First-principles data

monoclinic Ba(IO₃)₂ (C2/c) by r2SCAN+rVV10 → density 5.03 g/cm³, energy above competing phases -125 meV/atom, cohesive energy 3.66 eV/atom [measured: density = 5.23 g/cm³ (293 K)]